DFT results

1. CdI2-type silicon(IV) sulfide, Nb on the Si site, 1/9 substitution: HSE06+D3(BJ) (remark: doubtful: it includes the strain energy of another functional's geometry) substitution energy 0.23 eV
2. AsHfRh (space group Pnma), (001)-oriented surface, thickness t = 11.3 Å: HSE12s calculated band gap 0.00 eV
3. Ga₂O₇Si₂ (space group P2₁/c): PBEsol lowest optical phonon at the zone centre (negative if imaginary) 96.40 cm⁻¹
4. Pd₃S₂Sb₂ (space group I2₁3): MS1 density of states within about 0.4 eV of the Fermi level 0.261 states/eV per atom
5. Br₅Li₂Mn (space group Cm), Ge on the Mn site, 1/4 substitution: r²SCAN (remark: doubtful: the moment doesn't fit the electron count, so bands are partly filled on this k-mesh) net spin moment of the cell 4.333 μB, largest spin moment on one atom 4.138 μB
6. Ag₃La₃Zn₈ (space group C2/m): optPBE-vdW density of states within about 0.4 eV of the Fermi level 0.573 states/eV per atom
7. RhPt2Cu4Ni (space group I4/mmm): HSE06 (remark: doubtful: it includes the strain energy of another functional's geometry) energy of mixing from RhPt2Cu5 and RhPt2Ni5 in the I4/mmm structure 108.3 meV/atom
8. CuSn₂ (space group Fm3̄m), Ga on the Sn site, 1/16 substitution: PBEsol (remark: doubtful) density of states within about 0.4 eV of the Fermi level 0.469 states/eV per atom